Calculations on the Te4S(1 1 -2) surface (No. 5) with r²SCAN+rVV10 yield a surface energy σ of 0.21 J m⁻². Calculations on the BeSiAs2(0 0 1) surface (No. 115) with DFT (r2SCAN) yield a surface energy σ of 1.04 J m⁻². Calculations on the SrCaGa4(0001) surface (No. 191) with DFT (r2SCAN) yield a surface energy σ of 1.01 J m⁻². Calculations on the (100) surface of HfZrRuPtSnTe (Pmm2) with DFT (r2SCAN) (remark: may be polar) yield a surface energy σ of 1.61 J m⁻². With r²SCAN+rVV10, we obtain for the SiSF8(1 2 1) surface (No. 81) a surface energy σ of 0.08 J m⁻². Calculations on the Sc10O6Se9(0 1 -1) surface (No. 2) with r²SCAN+rVV10 yield a surface energy σ of 0.76 J m⁻². With DFT (r2SCAN), we obtain for the RuIr2ZnGa2Ge2(1 0 3) surface (No. 52) a surface energy σ of 1.51 J m⁻². With DFT (r2SCAN), we obtain for the ScSbS3(2 1 0) surface (No. 33) a surface energy σ of 0.40 J m⁻². Calculations on the CsGe7P15(10-10) surface (No. 160) with r²SCAN+rVV10 (remark: may be polar) yield a surface energy σ of 0.82 J m⁻². With DFT (r2SCAN), we obtain for the LaAgHf2N4(01-13) surface (No. 164) a surface energy σ of 1.09 J m⁻². With DFT (r2SCAN), we obtain for the SrMg2N2(20-21) surface (No. 194) (remark: may be polar) a surface energy σ of 1.25 J m⁻². Calculations on the (0 1 1) surface plane of (ClF4)(BF4) (No. 38) with r²SCAN+rVV10 (remark: perhaps lowered by a distortion) yield a surface energy σ of 0.30 J m⁻². Calculations on the (112) surface of Cu2HgSnTe4 (I-42m) with DFT (r2SCAN) yield a surface energy σ of 0.33 J m⁻². With DFT (r2SCAN), we obtain for the BaPbLa2Ga2O8(1 0 1) surface (No. 4) a surface energy σ of 0.91 J m⁻². Calculations on the InSb2(02-21) surface (No. 164) with DFT (r2SCAN) yield a surface energy σ of 0.34 J m⁻². With DFT (r2SCAN), we obtain for the La2Hf2O7 pyrochlore(1 1 1) surface (remark: may be polar) a surface energy σ of 1.57 J m⁻². Calculations on the (2 0 -1) surface plane of Ba4Bi2Cd2O10(O2) (No. 8) with DFT (r2SCAN) (remark: may be polar) yield a surface energy σ of 0.86 J m⁻². Calculations on the Li2Cd3GeTe3Se2S(0 1 0) surface (No. 8) with r²SCAN+rVV10 yield a surface energy σ of 0.27 J m⁻². With DFT (r2SCAN), we obtain for the tetragonal Cu2S(1 0 2) surface a surface energy σ of 0.37 J m⁻². Calculations on the Fe8Co3Cu(1 1 3) surface (No. 123) with DFT (r2SCAN) yield a surface energy σ of 2.47 J m⁻². With DFT (r2SCAN), we obtain for the In8SnO8(1 1 1) surface (No. 225) a surface energy σ of 0.52 J m⁻². With r²SCAN+rVV10, we obtain for the (110) surface of GeTe4 (I-42d) (remark: perhaps lowered by a distortion) a surface energy σ of 0.39 J m⁻². With r²SCAN+rVV10, we obtain for the Fe2RuTe3Se3(0 0 1) surface (No. 31) (spin-unpolarized) (remark: may be polar) a surface energy σ of 1.26 J m⁻². Calculations on the Cs6ZnTl6Ge6(1 1 1) surface (No. 205) with DFT (r2SCAN) yield a surface energy σ of 0.14 J m⁻².